## LuY$_{4}$P$_{5}$ (space group I4/m, tetragonal)
PET-OMat-S (machine-learned potential) results
C44: 44.58 GPa
Poisson's ratio (Voigt–Reuss–Hill average): 0.221
polycrystalline longitudinal elastic wave velocity v$_{l}$: 5.635 km/s
v$_{t}$ (polycrystal): 3.371 km/s
Debye temperature Θ$_{D}$ from the average sound velocity: 393.4 K

## InLu$_{3}$C (space group Pm-3m, cubic), (110)-plane biaxial strain: +1.6%, cell clamped out of plane
r2SCAN results
⟨d$_{NN}$⟩: 2.600 Å
minimum first-shell distance around Lu: 2.402 Å
longest Lu–neighbour distance in the first coordination sphere: 2.421 Å